| Compound | Symmetry | System | Theory | Result | expt. |
|---|---|---|---|---|---|
| Ti2AlN | P63/mmc | -2.4% biaxial strain in the (0001) plane, other dimensions held | PBE | average nearest-neighbor distance 2.243 Å; min. N–1NN distance 2.057 Å; maximum first-shell N–neighbour separation r_max 2.057 Å | - |
| ZnMgO2 | R-3m, No. 166 | uniaxial [0001] strain of -1.2% | PBE | calculated energy band gap 2.5 eV | Mg0.5Zn0.5O (alloy): band gap = 4.5 eV (film) |